Calculations on a neutral Fe vacancy defect in Fe13Si2 (P-1) with r2SCAN yield a net magnetic moment of the vacancy supercell relative to the pristine supercell of -1.33 Bohr magnetons.
With r²SCAN+U, we obtain for GeVO4 (I41md) a free energy of adsorption ΔG_ads of OH of 0.39 eV, an overpotential for water oxidation to O₂ of 1.51 V, a ΔG(OH* → O*) of 0.71 eV and an absolute deviation of the OH* → O* reaction free energy from 1.6 eV of 0.89 eV.
Calculations on In5SnSb3Te (P1) (start: HSE06) with G0W0@HSE06 yield a smallest direct quasiparticle gap from G0W0 on top of HSE06 of 0.27 eV and a smallest vertical gap relative to the band gap E_g, both from HSE06-based G₀W₀ of 0.00 eV.
Calculations on wakefieldite (YVO4) with r2SCAN yield a theoretical density of 4.24 g cm⁻³, a decomposition energy (negative if stable) of -200 meV per atom and an E_coh of 6.65 eV/atom. Experimentally, it has a density of 4.25 g/cm³ (zircon type, synthetic).
With GW (G0W0@r²SCAN), we obtain for pyrochlore Cd2Ta2O7 (start: r²SCAN) a computed energy band gap of 3.81 eV. When Cd2Ta2O7 (Fd-3m) is measured, the band gap is 3.35 eV.
Calculations on NaBS2 (R-3c) with r²SCAN+rVV10 yield an E_form of -0.91 eV/atom.
With HSE06, we obtain for Gd8Al7MoO24 (P-1) a computed energy band gap of 3.33 eV.
With r²SCAN+U, we obtain for NiTi2O5 (Cmcm) a largest atom-resolved magnetic moment of 1.68 Bohr magnetons, a magnetic polarization J of 0.00 T and an energy of the lowest non-ferromagnetic order relative to the ferromagnetic state of -2 meV per magnetic atom.